We ran r2SCAN meta-GGA on the (001) surface of O6Ta2Ti [P42/mnm] (t_film = 4.4 Å) and found that its magnetic moment per atom is 0.00 μB per atom.
We ran HSE06 hybrid DFT on Al2Li2SeTe3 [C2] and found that its calculated E_gap is 3.17 eV.
We ran r2SCAN meta-GGA on the Te_{Sb} defect (site 2 of 8) in Al3Ga5Sb8 [Cm] (1/24 substitution) (remark: doubtful) and found that its substitution energy E_sub is 0.42 eV.
We ran MACE-MPA-0 (machine-learned potential) on AgAuTa2S6 [C2/m] and found that its E_form is -0.58 eV/atom.
When Ca2Pd3Sn2 [R3m] is calculated with GGA-PBEsol, the density of states N(E) averaged over approximately EF ± 0.4 eV is 0.518 states/eV per atom, the G_Hill is 29.58 GPa, the modulus of elasticity (Hill average) is 78.78 GPa, the elastic stiffness coefficient c11 is 124.3 GPa, the elastic stiffness coefficient c12 is 72.35 GPa and the elastic stiffness coefficient c13 is 54.00 GPa.
When the (001) surface of C2OTi6 [P42/mnm] (t_film = 9.2 Å) is calculated with r2SCAN meta-GGA, the density of states N(E) averaged over approximately EF ± 0.2 eV is 0.784 states/eV per atom.
We ran r2SCAN+SOC on the Sn_{Bi} defect (site 1 of 2) in BiInNi2 [P-6m2] (1/9 substitution) (remark: doubtful: it includes the strain energy of another functional's geometry) and found that its substitution energy E_sub is -0.75 eV.
We ran GGA-PBEsol on AsGa4InP4 [C2] and found that its cell volume per atom is 21.6 A^3/atom.
We ran r2SCAN meta-GGA on the (001) surface of FeGeO3 clinopyroxene (t_film = 7.5 Å) (remark: doubtful: the run may have ended in a false, metastable or unconverged electronic or spin state) and found that its density of states N(E) averaged over approximately EF ± 0.2 eV is 0.209 states/eV per atom and its near-EF spin polarization is -90.60 %.
When the V_{Ni}^0 defect in NiSi2YZn [I-4m2] (25-atom supercell) is calculated with GGA-PBEsol, the density of states N(E) averaged over approximately EF ± 0.4 eV is 0.260 states/eV per atom.
When As2O8ScY [I-4m2] is calculated with TASK, the calculated maximum bandgap in the neighbourhood of the Fermi energy is 5.438 eV and the calculated HOMO-LUMO gap is 5.438 eV.
When the (010) surface of CuS2Se3Y6 [C2/m] (t_film = 5.9 Å) is calculated with r2SCAN meta-GGA, the E_vac − EF is 2.68 eV.
We ran LC-ωPBE on AsIn4P2Sb [Cm] and found that its calculated maximum bandgap in the neighbourhood of the Fermi energy is 4.766 eV and its calculated HOMO-LUMO gap is 4.766 eV.
When the V_{Al}^0 defect in AlGaZr4 [P4/mcc] (24-atom simulation cell, with respect to the elemental phases) is calculated with GGA-PBEsol, the formation energy E_f is 2.34 eV.
When the V_{Au}^0 defect (next to 3 Au, 2 Mg and 7 Pd) in Au5Mg2Pd5 [C2/m] (36-atom simulation cell, with respect to the elemental phases) is calculated with HSE06 hybrid DFT (remark: doubtful: it includes the strain energy of another functional's geometry), the formation energy E_f is 1.41 eV.
We ran HISS on the (010) surface of Au2LaNi [Cmcm] (t_film = 14.6 Å) and found that its calculated E_gap is 0.00 eV.
When BiNbO4 [C2/c] is calculated with MACE-MPA-0 (machine-learned potential), the G_Hill is 46.30 GPa, the modulus of elasticity (Hill average) is 124.0 GPa, the Poisson's ratio from the Hill-averaged bulk and shear moduli is 0.339, the polycrystalline P-wave velocity is 5.053 km s⁻¹, the transverse sound velocity vt of the polycrystalline aggregate is 2.492 km s⁻¹ and the Debye temperature from elastic wave velocities is 349.1 K.
When the Bi_{Si} defect in CrB-type SiZr (1/12 substitution) is calculated with HSE06 hybrid DFT, the substitution energy E_sub is 3.07 eV.
We ran r2SCAN meta-GGA on V5Se2S2 [C2/m] and found that its density of states N(E) averaged over approximately EF ± 0.2 eV is 0.645 states/eV per atom.
When the V_{Ga}^0 defect (site 1 of 3) in Ga4PtSr2Zn3 [P-4m2] (30-atom supercell) is calculated with GGA-PBEsol, the density of states N(E) averaged over approximately EF ± 0.4 eV is 0.448 states/eV per atom.
When the Fe_{Ti} defect (12-fold site) in B4Ti3 [Immm] (doped with 6.67% iron) is calculated with r2SCAN meta-GGA, the a-axis lattice constant is 3.028 Å, the cell length b is 3.255 Å, the unit-cell edge length c is 13.67 Å, the doped-site bond distance d_avg, averaged over the 12 nearest neighbours is 2.413 Å and the relative change in volume per atom is -0.568 %.
When a neutral Mg vacancy in MgIrRhAl [F-43m] (32-atom cell, from the pure elements) is calculated with GGA-PBEsol (remark: doubtful), the formation energy E_f is 3.02 eV.
We ran HSE06 hybrid DFT on the (010) surface of Sc2VC2 [C2/c] (9.7 Å film) (remark: doubtful: it includes the strain energy of another functional's geometry) and found that its E_surf is 2.26 J/m².
When the (001) surface of CoO3Rb2 [Cmce] (t_film = 13.0 Å) is calculated with r2SCAN meta-GGA (remark: not the ground state; doubtful: the cells may be in different spin or electronic states, so their differences needn't come from the stated change), the ionisation energy is 3.29 eV.